First-principles data

Crystal & Symmetry & System & Method & Remark & Surface energy [J/m2] \\
\hline
Mo2Be3B2(001) & C2/m & - & r2SCAN & - & 2.32 \\
RhAsTe(110) & P213 & - & r2SCAN+rVV10 & - & 1.44 \\
Ti2V4O9 & P-3c1 & (10-14) surface & r2SCAN+U+rVV10 & - & 1.84 \\
KEuAsSe3(111) & P21/c & - & r2SCAN+rVV10 & - & 0.38 \\
BaV2O6 & C222 & (110) surface & r2SCAN+rVV10 & perhaps lowered by a distortion & 0.74 \\
Sc6Pd7Al16 & Fm-3m & (211) surface & r2SCAN & - & 1.55 \\
Gd2Co2Al(013) & Immm & - & r2SCAN & - & 1.21 \\
Sc2Co5B4(310) & Pbam & - & r2SCAN & - & 2.26 \\
Cu2HfGa(11-23) & P63/mmc & - & r2SCAN & - & 2.01 \\
dimanganese arsenide (Mn2As) & P4/nmm & (001)-oriented surface & r2SCAN & - & 0.76 \\
LaNbN2(103) & Pnma & - & r2SCAN & - & 1.53 \\
Sc3HfSi8 & Pmm2 & (013) surface & r2SCAN & - & 1.39 \\
Sc5O7(001) & C2/m & - & r2SCAN+rVV10 & - & 1.53 \\
calcium monoaluminate (CaAl2O4) & P21/m & (010)-oriented surface & r2SCAN & - & 1.10 \\
CaNi(SO4)2(10-1) & C2/m & - & r2SCAN+U & - & 0.56 \\
ZrTiIr(100) & Imma & - & r2SCAN & - & 2.34 \\